First-principles data

With HSE06+BSE, we obtain for beta-Zn2P2O7 (C2/m) a median ħω of optical transitions of 10.73 eV.
Calculations on Mg₄SSe₂Te (#39) with mBJ yield a median ħω of optical transitions of 6.932 eV.
With TASK, we obtain for SrCa₂WN₄ (#31) a median ħω of optical transitions of 7.709 eV.
Calculations on KNbO3 (Pm-3m) (+0.5% uniaxial strain along [001]) with HSE06+BSE yield a median ħω of optical transitions of 5.239 eV.
With WC, we obtain for Ac₂HfN₂S₂ (#139) a median ħω of optical transitions of 5.345 eV.
With rSCAN, we obtain for chalcopyrite AgGaSe₂ (+3.38% shear strain between [001] and [110]) a median ħω of optical transitions of 4.780 eV, a ΔE vs. the undeformed cell of 1.932 meV per atom and a τ_shear of 0.785 GPa.
Calculations on thortveitite-type Mg₂As₂O₇ (-1% uniaxial strain along [010]) with r²SCAN yield a median ħω of optical transitions of 11.23 eV, a ΔE vs. the undeformed cell of 0.504 meV per atom and an axial stress under uniaxial loading (tensile positive) of -1.165 GPa.
With rev-vdW-DF2, we obtain for Ta₃SBr₇ (#8) (-1.5% uniaxial strain along [010]) a median ħω of optical transitions of 4.350 eV, a ΔE vs. the undeformed cell of 1.876 meV per atom and an axial stress under uniaxial loading (tensile positive) of -1.547 GPa.
With SCAN+rVV10, we obtain for ZnGaSiN3 (Cc) a median ħω of optical transitions of 8.925 eV.
With r²SCAN, we obtain for CuAsN₂ (#43) (I-42d order) a median ħω of optical transitions of 3.787 eV.
Calculations on SO2 (Aea2) (-0.8% uniaxial strain along [100]) with r2SCAN+D3(BJ) yield a median ħω of optical transitions of 9.461 eV, a ΔE vs. the undeformed cell of 0.047 meV per atom and an axial stress under uniaxial loading (tensile positive) of -0.175 GPa.
With BEEF-vdW, we obtain for Ti₃Si₄C₇ (#160) a median ħω of optical transitions of 3.759 eV.